First-principles data

alpha-TeO$_{2}$, $\mathrm{Pd_{i}}$
functional: r2SCAN
remark: the spin is unsure; a lower state may be missing
Pd site-projected magnetic moment inside the PAW augmentation sphere, defect charge +1: 0.60 μB

Aurivillius-phase SrBi2Ta2O9 in Cmc21, interstitial Pd
functional: r2SCAN
remark: the spin is unsure; a lower state may be missing
Pd site-projected magnetic moment inside the PAW augmentation sphere, defect charge +1: 0.67 μB